Simulation summary

Zn₃RhRuCa [No. 191] by the learned potential PET-MAD, at its own relaxed structure and not DFT's -> V0 (MLIP-relaxed structure) 16.70 Å3/atom, MLFF-predicted E_form after MLFF relaxation -0.306 eV atom⁻¹, MLIP energy above competing phases (MLIP-relaxed structures) 65 meV/atom
CoKO₂ [No. 92] by a study of an altermagnet's splitting in HSE06 (with r²SCAN+U's k-mesh correction) (remark: from a coarse k-mesh) -> HSE06-calculated average altermagnetic (AM) splitting of opposite-spin bands 0.044 eV
Be(OH)2 [P212121] by an optimally tuned hybrid (PBE-based) -> calculated Eg^dir − Eg (optimally tuned hybrid) 0.00 eV, tuned short-range exact-exchange mixing parameter 39.0 %, spread of the Wannier function used for tuning 1.46 Å²
Be2ScAlSi2O8(OH)2 [Pc], no spin by r²SCAN+rVV10 -> volumetric mass density 3.12 g/cm³, cohesive energy of the solid 6.14 eV atom⁻¹